Computed values

ScRhSnAl₄ (space group P4/mmm, #123) | PBEsol | average volume per atom: 18 A^3/atom
hafnium triselenide (space group Cmcm, #63), -0.5% biaxial strain in the (010) plane | HSE06+D3 | average volume per atom: 24 A^3/atom